Calculated properties

Calculations on Cu substituting for Co at the coincidence interface of B20 CoSi(001) with Ti-terminated TiN(111) (most favorable segregation site, 1 solute per 1.15 nm², supercell with 6:15 surface cells, rotation angle 0°, in-plane strains in TiN of 1.5% and -2.4%) with r2SCAN (remark: an idealized interface, with no sites tried inside the TiN; the host has moments that may be an artifact; the interface was relaxed in a higher electronic state) yield a distance from the Cu solute to the nearest Si atom of 2.41 angstrom, a distance from the Cu solute to the nearest Co atom of 2.57 angstrom, a distance from the Cu solute to the nearest Ti atom of 2.85 angstrom, a q_Bader of the Cu solute of -0.12 e, a Hirshfeld magnetic moment of the Cu solute of 0.00 μB and a Voronoi volume of the Cu solute of 13.2 Å^3.

Calculations on copper substituting for silicon at the (211) twin boundary in C11b MoSi2 (most stable site, solute coverage of 1 atom per 0.85 nm²) with r2SCAN yield a distance from the Cu solute to the nearest Si atom of 2.41 angstrom, a distance from the Cu solute to the nearest Mo atom of 2.74 angstrom, a q_Bader of the Cu solute of -0.03 e and a Voronoi volume of the Cu solute of 15.1 Å^3.